MnMoV₂, (110) slab, about 8 Å thick, with Co for the outermost Mn by DFT-r2SCAN → work function φ 4.68 eV
Cu₄Au (110) [I4/mmm], 3.8 Å film by DFT (LDA) → work function φ 5.27 eV
LiO₃ (010) [Imm2], 12.4 Å film by DFT-PBEsol → work function φ 6.26 eV
InAuMgCa, (110) slab, about 12 Å thick (on the ordered crystal's own axes) by MS-B86bl → work function φ 3.76 eV
Zn₂Fe (001) [I4₁/amd], 10.9 Å film by HSEsol (remark: doubtful) → work function φ 4.37 eV
Al₂Cu₄Zr₃ (100) [C2/m], 8.7 Å film by DFT-r2SCAN → work function φ 3.88 eV
CuZr₈ (001) [I4/mmm], 8.4 Å film by r2SCAN+D3(BJ) → work function φ 3.58 eV
Mo₃Ti₄ (010) [Cm], 4.7 Å film by DFT-HSE06 → work function φ 3.46 eV